Computed values

| Formula | Space group | System | Theory | Remark | Result |
|---|---|---|---|---|---|
| Mg₄Au₅Al | #123 | neutral point defect V_Al, supercell of 40 atoms | BEEF-vdW | - | electronic density of states near the Fermi level (within about 0.4 eV) 0.271 states/eV per atom |
| MgHfSn₂ (101̄0) | #166 | 5.7 Å slab | r²SCAN | - | mean nearest-neighbour distance 2.885 Å; film thickness t from the outermost nuclear positions 5.295 Å; separation of the closest pair of atoms 2.783 Å |
| Fe₅Ga₃ | #65 | neutral point defect Fe_Ga (next to 10 Fe and 2 Ga), 32-atom cell, Fe-rich growth conditions | PET-OMat-S (machine-learned potential) | - | formation energy E_f 0.18 eV |
| η-Ti₄Ni₂O | - | point defect Sn_Ti (16-fold site), on 1 of 16 sublattice sites | PBEsol | - | electronic density of states near the Fermi level (within about 0.4 eV) 1.001 states/eV per atom; spin polarisation in the vicinity of the Fermi level 1.79 %; net spin magnetisation per cell 1.962 μB; highest spin moment of any atom 0.237 μB |
| SrMg₂InSn | #107 | point defect Na_Sr, on 1 of 9 sublattice sites | AM05 | doubtful: it includes the strain energy of another functional's geometry | ΔE_sub 1.53 eV |
| ordered Ge₀.₆₂₅Si₀.₃₇₅ | #38 | point defect Pb_Ge (site 3 of 4), on 1 of 20 sublattice sites | HSE06 | - | calculated largest spacing between adjacent energy levels near the Fermi level 0.619 eV; calculated E_gap (HOMO-LUMO) 0.619 eV |
| Ta₂W₅ (0001) | #166 | 19.3 Å slab | r²SCAN | - | work function 4.21 eV |
| MgCN₂ (101̄0) | #166 | 7.5 Å slab | HSE06 | doubtful: it includes the strain energy of another functional's geometry | surface energy γ 1.42 J m-2 |
| ordered SrGa₀.₅Al₃.₅ | #115 | neutral point defect V_Al (site 4 of 5), supercell of 40 atoms | r²SCAN | - | electronic density of states near the Fermi level (within about 0.4 eV) 0.273 states/eV per atom |
| Mg2Pd3Zn4 | C2/m | (100) surface, 8.3 Å film | r²SCAN | - | surface energy γ 1.38 J m-2 |
| W2Mo13 | P-1 | (001) surface, 12.8 Å film | HSE06 | doubtful: a label or description may not fit the structure that was computed | work function 3.78 eV |
| MgTe | F-43m | - | PBEsol | - | harmonic average of the effective mass of holes over crystal directions 0.404 m_e; maximum zone-centre vibrational frequency of the computational cell 282.2 cm-1 |
| Li2HgHF6 | C2/m | (100) surface, 8.4 Å film | HSE03+SOC | doubtful: it includes the strain energy of another functional's geometry | surface energy γ 0.14 J m-2 |
| Ni₇GaP₂ (100) | #139 | 7.2 Å slab | MACE-MPA-0 (machine-learned potential) | - | surface energy γ 1.78 J m-2 |
| NiBiTe (112̄0) | #156 | 4.0 Å slab | r²SCAN+rVV10 | doubtful | electronic density of states near the Fermi level (within about 0.2 eV) 0.844 states/eV per atom |
| ZrCd₃ | #221 | neutral point defect Cᵢ, 32-atom cell, Cd-rich growth conditions | GAM | doubtful: it includes the strain energy of another functional's geometry | formation energy E_f 1.87 eV |